Simulation summary

compound; theory; remark; rate constant k_ex(25 °C) per path for exchange with a surface atom [s⁻¹]; rate constant k_ex(100 °C) per path for exchange with a surface atom [s⁻¹]; rate constant k_ex(250 °C) per path for exchange with a surface atom [s⁻¹]; rate constant k_ex(400 °C) per path for exchange with a surface atom [s⁻¹]
one adsorbed Sn atom on an Ag(100) substrate; transition-state theory on PBEsol with r2SCAN+rVV10's prefactor; "the same calculation in r2SCAN+rVV10 missed its lab check on barriers; the prefactor is assumed, and may be tenfold off"; 100; 12000; 2.9e+06; 6e+07